Computed values

r2SCAN+rVV10 run on hexagonal TaS2 (0001)/cubic LiI (110) stack, lattice match 3 (remark: this method failed a lab check: work of separation) finished: work of separation = 0.207 J/m2
r2SCAN+rVV10 with HSE06 band edges run on cubic BaF2 (111)/rhombohedral RbPrSe2 (0001) junction (remark: 4f levels left out) finished: VBO (BaF2 relative to RbPrSe2) = -5.57 eV, CBO (BaF2 relative to RbPrSe2) = 0.755 eV
r2SCAN+rVV10 run on cubic MgS (100)/hexagonal BN (0001) stack, lattice match 2 finished: work of separation = 0.322 J/m2, smallest cross-interface atomic separation = 3.53 Å, interface dipole (ID) = 0.307 eV
r2SCAN+rVV10 run on rhombohedral Ge4As2Te7 (0001)/hexagonal K3Sb (10-10) stack finished: work of separation = 0.334 J/m2, smallest cross-interface atomic separation = 3.36 Å, interface dipole (ID) = 1.82 eV
r2SCAN+rVV10 with HSE06 band edges run on tetragonal YSi2 (001) on chalcopyrite CuAlTe2 (001) (remark: this method failed a lab check: a barrier's change between two metals on one substrate) finished: φBn = 1.33 eV, φBp = 0.782 eV
DFT-r2SCAN run on zinc-blende ZnSe in F-43m, (110) surface finished: surface energy γ = 0.43 J/m2 [measured: surface energy 0.6 J/m² ((110) face, fracture energy, fracture experiments)]
r2SCAN+rVV10 with HSE06 band edges run on cubic CaF2 (111)/cubic CeO2 (111) junction finished: VBO (CaF2 relative to CeO2) = -2.48 eV, CBO (CaF2 relative to CeO2) = 3.53 eV
r2SCAN+rVV10 with HSE06 band edges run on tetragonal BaHI (001)/tetragonal Ba4As2O (001) junction finished: VBO (BaHI relative to Ba4As2O) = -2.77 eV, CBO (BaHI relative to Ba4As2O) = -0.413 eV
r2SCAN+rVV10 with HSE06 band edges run on I4/mmm TiGa3(001) on Pm-3m KZnF3(100) (remark: this method failed a lab check: a barrier's change between two metals on one substrate) finished: φBn = 2.02 eV, φBp = 4.35 eV
r2SCAN+rVV10 run on orthorhombic Ag3PS4 (110)/hexagonal GaN (10-10) stack finished: work of separation = 0.956 J/m2, smallest cross-interface atomic separation = 2.14 Å, interface dipole (ID) = 0.187 eV
r2SCAN+rVV10 run on monoclinic Ir4Si5 (001)/fcc Cu (100) stack, lattice match 4 finished: work of separation = 3.13 J/m2, smallest cross-interface atomic separation = 2.21 Å, work function difference (Ir4Si5 minus Cu) = -0.0781 eV
r2SCAN+rVV10 with HSE06 band edges run on P3121 BaZnO2(0001) on R-3 CaPtF6(01-12) finished: VBO (BaZnO2 relative to CaPtF6) = 2.30 eV, CBO (BaZnO2 relative to CaPtF6) = 1.64 eV
r2SCAN+rVV10 run on PtTe2 on Mo0.75W0.25S2 finished: interlayer adhesion energy = 16.0 meV Å⁻², interlayer distance = 3.57 Å, interfacial dipole shift = -0.108 eV
DFT-r2SCAN run on Cu2AlBSe4 in I-4, (103) surface finished: surface energy γ = 0.52 J/m2
r2SCAN+rVV10 with HSE06 band edges run on Ir (001)/Zr-terminated orthorhombic perovskite-type SrZrO3 (101) finished: φBn = 2.57 eV
r2SCAN+rVV10 run on tetragonal Mo5Si3 (101)/rhombohedral SbI3 (10-11) stack (remark: this method failed a lab check: work of separation) finished: work of separation = 1.68 J/m2
DFT-HSE06 run on Cs2GeO2Se in Pbcm finished: calculated electronic band gap = 3.28 eV
r2SCAN+rVV10 with HSE06 band edges run on trigonal Nd2O2Se (01-11)/orthorhombic PdS2 (001) junction (remark: 4f levels left out) finished: VBO (Nd2O2Se relative to PdS2) = 0.0736 eV, CBO (Nd2O2Se relative to PdS2) = 2.15 eV
r2SCAN+rVV10 run on tetragonal TiGa3 (112)/tetragonal MoO2 (100) stack finished: work of separation = 1.90 J/m2, smallest cross-interface atomic separation = 1.83 Å, work function difference (TiGa3 minus MoO2) = -2.11 eV
r2SCAN+rVV10 with HSE06 band edges run on α-Al (110) on monoclinic BaBiO3 (10-1) (remark: this method failed a lab check: a barrier's change between two metals on one substrate) finished: φBn = -0.329 eV, φBp = 0.917 eV
r2SCAN+rVV10 with HSE06 band edges run on orthorhombic Sb2S3 (100)/cubic IrP3 (110) junction finished: VBO (Sb2S3 relative to IrP3) = -1.45 eV, CBO (Sb2S3 relative to IrP3) = -0.362 eV
r2SCAN+rVV10 run on body-centered tetragonal In (101)/tetragonal Mo3B2 (201) stack, lattice match 2 finished: work of separation = 2.39 J/m2, smallest cross-interface atomic separation = 2.42 Å, work function difference (In minus Mo3B2) = -0.782 eV
r2SCAN+rVV10 run on orthorhombic PtSi (100)/hexagonal NiAs (10-11) stack finished: work of separation = 2.64 J/m2, smallest cross-interface atomic separation = 2.29 Å, work function difference (PtSi minus NiAs) = 0.472 eV
r2SCAN+rVV10 run on Fm-3m Ag(110) on Cmcm InVO4(001), fit 2 finished: smallest cross-interface atomic separation = 2.20 Å, interface dipole (ID) = -1.25 eV